Computed values

1. D022 TaGa3: LDA density of states within about 0.2 eV of the Fermi energy 0.179 states/eV per atom
2. Ta2TiVC4 [Pmmm, No. 47], (010) biaxial strain, ε_∥ = +1.6%, ε_⊥ = 0: PBE density of states within about 0.2 eV of the Fermi energy 0.389 states/eV per atom